Calculated properties

formula & space group & theory & compression modulus [GPa] \\
\hline
Sr4Ag & Fmmm, orthorhombic & PET-OMat-S (machine-learned potential) & 15 \\
Nb5Mo3 & P4/mmm & SevenNet-0 (machine-learned potential) & 216 \\
Lu4SeS3 & Pm-3m, cubic & PBEsol & 108 \\
CaB2SiO6 & R-3 & MACE-MPA-0+D3(BJ) (machine-learned potential) & 151 \\